formula  system  functional  remark  result
pristine Ru(0001)  C atom (in C8H8O2Ru; bonded to H, 2 C and Ru; one of 4 alike) of reacted tricarbonyl(1,3-cyclohexadiene)ruthenium (split into C8H8O2Ru (on Ru) and CO (on Ru)), adsorbate coverage of 0.99 per nm²  r²SCAN ΔSCF on r²SCAN+rVV10 geometries  its lab check passed, but had no case like this; other products may be lower; a charge-transfer final state, so the main line may lie higher  core-level C 1s binding energy (from the Fermi level, calibrated to one measured line) 283.98 eV
clean CoSi2(111) surface with Si–Co–Si trilayer termination  C atom (in C2H5Zn; bonded to 2 H, C and Zn) of reacted ZnEt2 (split into C2H5Zn (on Co and Si) and C2H5 (on Si)), adsorbate coverage of 0.91 per nm²  r²SCAN ΔSCF on r²SCAN+rVV10 geometries  its lab check passed, but had no case like this; other products may be lower  core-level C 1s binding energy (from the Fermi level, calibrated to one measured line) 282.50 eV
bare Si(100), with buckled dimers (p(2×2))  C atom (in C9H17HfN2; bonded to H, 2 C and Hf; one of 5 alike) of the adsorbed product of the step HfCp(NMe2)3 → Hf(C5H5)(NMe2)2* + NMe2*, coverage 0.85 per nm²  PBEsol ΔSCF on r²SCAN+rVV10 geometries  its lab check passed, but had no case like this; the product may have lower forms  core-level C 1s binding energy (from the vacuum level of the adsorbate-free surface, calibrated to one measured line) 290.06 eV
α-cristobalite SiO2(101) with 4.9 single silanols per nm²  C atom (in a molecule with no bond to the surface; bonded to H, O and C) of intact adsorbed butanal, coverage 0.61 per nm²  HSE06 ΔSCF on r²SCAN+rVV10 geometries  its lab check passed, but had no case like this; at best metastable, as a reacted form is lower; less sure, as electrons probably drifted into a level that the hole pulls down  core-level C 1s binding energy (from the vacuum level of the adsorbate-free surface, calibrated to one measured line) 294.18 eV
bare α-Al2O3(0001)  C atom (in C9H24HfN3; bonded to 3 H and C; 2.9 Å above the adsorbate-free surface's top heavy atom) of the adsorbed product of the step Hf(NEtMe)4 → Hf(NEtMe)3* + NEtMe*, coverage 0.73 per nm²  PBEsol ΔSCF on r²SCAN+rVV10 geometries  its lab check passed, but had no case like this; the product may have lower forms  core-level C 1s binding energy (from the vacuum level of the adsorbate-free surface, calibrated to one measured line) 288.98 eV
bare Mo(110)  C atom (in C2H5; bonded to 3 H and C, and to Mo of the surface) of the adsorbed product of the step ZnEt2 → ZnEt* + Et*, coverage 0.89 per nm²  PBEsol ΔSCF on r²SCAN+rVV10 geometries  its lab check passed, but had no case like this; the product may have lower forms  core-level C 1s binding energy (from the Fermi level, calibrated to one measured line) 284.95 eV
hydroxylated monoclinic HfO2(-111), with 2.3 terminal OH and 2.3 bridging OH per nm²  C atom (in C7H9Ru; bonded to 3 H and C) of the adsorbed product of the step O-H* + Ru(EtCp)2 → O-Ru(EtCp)* + EtCpH, coverage 0.76 per nm²  r²SCAN ΔSCF on r²SCAN+rVV10 geometries  its lab check passed, but had no case like this; the product may have lower forms  core-level C 1s binding energy (from the vacuum level of the adsorbate-free surface, calibrated to one measured line) 289.83 eV
clean (100) surface of MgO  C atom (in C2H3O2; bonded to 2 O and C) of reacted acetic acid (split into C2H3O2 (on Mg) and H (on O)), adsorbate coverage of 0.71 per nm²  r²SCAN ΔSCF on r²SCAN+rVV10 geometries  other products may be lower; less sure, as electrons probably drifted into a level that the hole pulls down  core-level C 1s binding energy (from the vacuum level of the adsorbate-free surface, calibrated to one measured line) 292.84 eV
hydroxylated (0001) surface of hexagonal La2O3 with 10.0 OH groups per nm²  C atom (in C6H16HfN2; bonded to 3 H and C; one of 2 alike) of the adsorbed product of the step O-H* + O-Hf(NEtMe)3* → (O)2Hf(NEtMe)2* + HNEtMe (earlier: Hf(NEtMe)4 binds at O-H and loses NEtMe as HNEtMe), adsorbate coverage of 0.83 per nm²  HSE06 ΔSCF on r²SCAN+rVV10 geometries  its lab check passed, but had no case like this; one of several forms of this termination; the surface is metastable, as it has a lower form; the product may have lower forms; a little less sure, as it converged slowly  core-level C 1s binding energy (from the vacuum level of the adsorbate-free surface, calibrated to one measured line) 288.63 eV
pristine Ir(111)  C atom (bonded to O and Co, and to 3 Ir of the surface) of intact adsorbed CoCp(CO)2, adsorbate coverage of 0.98 per nm²  RPBE ΔSCF on r²SCAN+rVV10 geometries  its lab check passed, but had no case like this; partly dissociated, with a bond stretched by over 18%; at best metastable, as a reacted form is lower  core-level C 1s binding energy (from the Fermi level, calibrated to one measured line) 285.11 eV
pristine Rh(111)  C atom (bonded to 3 H and Al, and to Rh of the surface; one of 2 alike) of intact adsorbed AlHMe2, adsorbate coverage of 1.01 per nm²  PBEsol ΔSCF on r²SCAN+rVV10 geometries  its lab check passed, but had no case like this; at best metastable, as a reacted form is lower  core-level C 1s binding energy (from the Fermi level, calibrated to one measured line) 283.69 eV
gaseous methylsilane (SiH3Me)  C atom (bonded to 3 H and Si), one molecule in free space  r²SCAN ΔSCF on r²SCAN+rVV10 geometries  -  core-level C 1s binding energy (from the vacuum level, calibrated to one measured line) 290.42 eV; core-level C 1s binding-energy shift (relative to C bonded to 4 H in gaseous CH4) -0.42 eV; initial-state part of the C 1s shift (relative to C bonded to 4 H in gaseous CH4) 0.26 eV; final-state (screening) part of the C 1s shift (relative to C bonded to 4 H in gaseous CH4) -0.68 eV
monoclinic HfO2(001) between Ti3AlC(001) electrodes  C atom (bonded to 6 Ti at 2.02 to 2.21 Å; 3.0 Å from the defect's centre; 1.9 Å into the electrode from the electrode's outer plane) at interstitial O (4.1 Å into the electrode from the electrode's outer plane) in a stack  PBEsol ΔSCF on r²SCAN geometries  atoms' shifts narrowly missed their lab check; one small model of the interface; the stack's own moments are left out  core-level C 1s binding energy (from the Fermi level, calibrated to one measured line) 282.46 eV; core-level C 1s binding-energy shift (relative to the mean line inside the electrode without the defect) 0.12 eV; initial-state part of the C 1s shift (relative to the mean line inside the electrode without the defect) 0.15 eV; final-state (screening) part of the C 1s shift (relative to the mean line inside the electrode without the defect) -0.03 eV
pristine Pt(111)  C atom (in C5MoO5; bonded to O and Mo; one of 2 alike) of the adsorbed product of the step Mo(CO)6 → Mo(CO)5* + CO*, adsorbate coverage of 0.94 per nm²  RPBE ΔSCF on r²SCAN+rVV10 geometries  its lab check passed, but had no case like this; the program warned about the relaxation's electronic state; the product may have lower forms  core-level C 1s binding energy (from the Fermi level, calibrated to one measured line) 285.49 eV
pristine W(110)  C atom (bonded to H, N and C, and to 2 W of the surface) of intact adsorbed pyridine, adsorbate coverage of 0.88 per nm²  RPBE ΔSCF on r²SCAN+rVV10 geometries  its lab check passed, but had no case like this  core-level C 1s binding energy (from the Fermi level, calibrated to one measured line) 285.24 eV
hydroxylated monoclinic ZrO2(-111), with 4.5 bridging OH per nm²  C atom (in C2F3O2; bonded to 2 O and C) of the adsorbed product of the step OH* + CF3COOH → O2CCF3* + H2O, coverage 0.75 per nm²  r²SCAN ΔSCF on r²SCAN+rVV10 geometries  its lab check passed, but had no case like this; the product may have lower forms; less sure, as electrons probably drifted into a level that the hole pulls down  core-level C 1s binding energy (from the vacuum level of the adsorbate-free surface, calibrated to one measured line) 293.78 eV
pristine Cu(111)  C atom (bonded to N and 2 C; C-N 1.37 Å, C-C 1.40 to 1.41 Å) of intact adsorbed benzotriazole, adsorbate coverage of 1.14 per nm²  PBEsol ΔSCF on r²SCAN+rVV10 geometries  its lab check passed, but had no case like this  core-level C 1s binding energy (from the Fermi level, calibrated to one measured line) 285.82 eV
gaseous N,N'-dimethyl-2,4-pentanediimine (enamine) (Hnacnac)  C atom (bonded to H and 2 C), one molecule in free space  PBEsol ΔSCF on r²SCAN+rVV10 geometries  -  core-level C 1s binding energy (from the vacuum level, calibrated to one measured line) 289.03 eV; core-level C 1s binding-energy shift (relative to C bonded to 4 H in gaseous CH4) -1.81 eV
bare RuAl(110)  C atom (bonded to H, C and N, and to Ru of the surface; one of 2 alike) of intact adsorbed pyrrole, coverage 1.00 per nm²  r²SCAN ΔSCF on r²SCAN+rVV10 geometries  its lab check passed, but had no case like this  core-level C 1s binding energy (from the Fermi level, calibrated to one measured line) 284.90 eV
amorphous InGaZnO4 with 6.9 OH groups/nm²  C atom (in C2H5; bonded to 3 H and C) of reacted AlEt3 (split into C4H10Al (on O) and C2H5 (on Ga)), adsorbate coverage of 0.86 per nm²  HSE06 ΔSCF on r²SCAN+rVV10 geometries  its lab check passed, but had no case like this; one small patch, and a learned potential made the glass; the surface is metastable, as it has a lower form; other products may be lower  core-level C 1s binding energy (from the vacuum level of the adsorbate-free surface, calibrated to one measured line) 289.73 eV